DFT results

r²SCAN run on IrRhNi2Al4 [P4/mmm, #123], Fe-on-Ni substitution (Fe_Ni), 1 in 8 (remark: doubtful) finished: substitution energy = 0.73 eV
optB88-vdW run on Ba2AgAuSb2 [P-6m2, #187], Sn-on-Sb substitution (Sn_Sb) (next to 3 Ag), 1 in 8 finished: substitution energy = 1.01 eV
vdW-DF-cx run on TaIr [I41/amd, #141], Nb-on-Ta substitution (Nb_Ta), 1 in 18 (remark: doubtful: it includes the strain energy of another functional's geometry) finished: substitution energy = 0.13 eV
vdW-DF2 run on Ag4TeO4S [P213, #198], Pb-on-Ag substitution (Pb_Ag) (3-fold site), 1 in 16 (remark: doubtful: it includes the strain energy of another functional's geometry) finished: substitution energy = -0.81 eV
r²SCAN run on ordered Hg0.5Zn0.5Se0.5Te0.5 [P-4m2, #115], In-on-Zn substitution (In_Zn) (next to 4 Te), 1 in 8 finished: substitution energy = 0.85 eV
GGA-PBEsol run on Y2Cu4AlGe3 [P-4m2, #115], In-on-Al substitution (In_Al), 1 in 4 finished: substitution energy = 0.71 eV
mBEEF run on V3PdN [R-3m, #166], S-on-N substitution (S_N), 1 in 7 (remark: doubtful: it includes the strain energy of another functional's geometry) finished: substitution energy = 3.37 eV
DFT-LDA run on Mg3Y3PdGa2 [P31m, #157], La-on-Y substitution (La_Y), 1 in 9 (remark: doubtful: it includes the strain energy of another functional's geometry) finished: substitution energy = 0.39 eV